{"formula": "beta-silicon carbide", "case": "silicon antisite on the carbon site, 3C polytype, charge +1, spin 1/2, about Cs symmetry, nucleus: Si with 3 C at 1.86 to 1.88 Å and 1 Si at 2.16 Å, 2.16 Å from the atom with the most spin, mean of 2 alike", "xc": "r²SCAN on HSE06 geometries", "remark": "the isotropic part lacks core polarization", "isotropic part of the ²⁹Si hyperfine tensor [MHz]": 6.42, "²⁹Si dipolar hyperfine coupling T (A∥ = a_iso + 2T) [MHz]": -2.60}
{"formula": "diamond cubic silicon", "case": "boron substitutional paired with a tellurium substitutional, charge 0, spin 1/2, about Cs symmetry, nucleus: Si with 4 Si at 2.36 Å, 8.13 Å from the atom with the most spin", "xc": "DD-PBE0 on HSE06 geometries", "remark": "the cell is far too small for this state; sensitive to the k-mesh; the isotropic part lacks core polarization", "isotropic part of the ²⁹Si hyperfine tensor [MHz]": -18.2, "²⁹Si dipolar hyperfine coupling T (A∥ = a_iso + 2T) [MHz]": -0.21}
{"formula": "HfSiO4", "sg": "I41/amd", "case": "Ni on Hf's site, charge -1, spin 3/2, about Cs symmetry, nucleus: Si with 4 O at 1.62 Å, 2.82 Å from the atom with the most spin", "xc": "r²SCAN on HSE06 geometries", "remark": "the isotropic part lacks core polarization", "isotropic part of the ²⁹Si hyperfine tensor [MHz]": 5.70, "²⁹Si dipolar hyperfine coupling T (A∥ = a_iso + 2T) [MHz]": 0.52}
{"formula": "sinoite (disilicon dinitride oxide)", "case": "vanadium replacing silicon, charge -2, spin 3/2, about C1 symmetry, nucleus: Si with 1 O at 1.64 Å and 3 N at 1.65 to 1.76 Å, 3.28 Å from the atom with the most spin", "xc": "DD-PBE0 on HSE06 geometries", "remark": "the isotropic part lacks core polarization", "isotropic part of the ²⁹Si hyperfine tensor [MHz]": -13.6, "²⁹Si dipolar hyperfine coupling T (A∥ = a_iso + 2T) [MHz]": -0.69}
{"formula": "zinc-blende SiGe", "sg": "F-43m", "case": "chromium replacing silicon, an ordered alloy, charge -1, spin 3/2, about C3v symmetry, nucleus: Si with 4 Ge at 2.40 to 2.41 Å, 3.91 Å from the atom with the most spin, mean of 6 alike", "xc": "HSE", "remark": "may be spin-contaminated; the isotropic part lacks core polarization", "isotropic part of the ²⁹Si hyperfine tensor [MHz]": -3.41, "²⁹Si dipolar hyperfine coupling T (A∥ = a_iso + 2T) [MHz]": 0.41}
{"formula": "quartz (silica)", "sg": "P3221", "case": "carbon replacing oxygen paired with interstitial potassium, charge 0, spin 1/2, about C1 symmetry, nucleus: Si with 3 O at 1.61 to 1.65 Å and 1 C at 1.84 Å, part of the defect, 1.84 Å from the atom with the most spin", "xc": "HSE", "remark": "the isotropic part lacks core polarization", "isotropic part of the ²⁹Si hyperfine tensor [MHz]": 44.4, "²⁹Si dipolar hyperfine coupling T (A∥ = a_iso + 2T) [MHz]": -1.67}
{"formula": "beta-Si3N4", "sg": "P63/m", "case": "Si on N's site next to Ti on Si's site, charge +2, spin 3/2, on the N site with 3 Si at a mean 1.74 Å, about Cs symmetry, nucleus: Si with 4 N at 1.72 to 1.79 Å, 3.5 Å from the atom with the most spin, mean of 2 alike", "xc": "HSE", "remark": "the ground state is unsure; the isotropic part lacks core polarization", "isotropic part of the ²⁹Si hyperfine tensor [MHz]": -5.46, "²⁹Si dipolar hyperfine coupling T (A∥ = a_iso + 2T) [MHz]": -0.48}